[r2SCAN meta-GGA] amorphous In-Zn oxide (In:Zn = 5:1), In atom (bonded to 5 O; 2.87 Å from the defect) at interstitial H (charge +1; as a hydroxyl; nearest metals In at 2.6 Å, In at 2.7 Å, In at 2.8 Å, In at 2.9 Å and In at 3.0 Å) (remark: not checked against measurements; a learned potential made the glass; without the cell's charged background, about 0.2 eV higher per unit of positive charge; with the core hole its sign may differ): initial-state contribution to the In 1s binding energy shift from the average over In atoms in the defect-free film = -0.14 eV, initial-state In 1s core-level shift (CLS) from the same atom's binding energy in the pristine structure = -0.03 eV
[r2SCAN meta-GGA] amorphous In-Ga oxide (In:Ga = 1:1), In atom (bonded to 5 O and 1 H; to 6 O without the defect; 2.09 Å from the defect) at an O vacancy with one H 3.3 Å away (charge -1; as H on metal; the missing O was bonded to 1 In and 2 Ga; the metals nearest to the vacant site are In at 1.5 Å, Ga at 1.7 Å, Ga at 2.7 Å, Ga at 3.5 Å and In at 3.7 Å) (remark: not checked against measurements; a learned potential made the glass; metals trap two of the electrons, and in HSE06 such forms are almost never as stable as charge +1; without the cell's charged background, about 0.2 eV higher per unit of positive charge; with the core hole its sign may differ): initial-state contribution to the In 1s binding energy shift from the average over In atoms in the defect-free film = 0.24 eV, initial-state In 1s core-level shift (CLS) from the same atom's binding energy in the pristine structure = -0.08 eV